Simulation summary

- WMo₃S₂Te₆ [Imm2, No. 44], (010) biaxial strain, ε = +1%: rev-vdW-DF2 hole mass (harmonic mean over directions) 1.383 m_e, energy relative to the unstrained cell 2.365 meV/atom, mean in-plane stress, positive in tension 1.657 GPa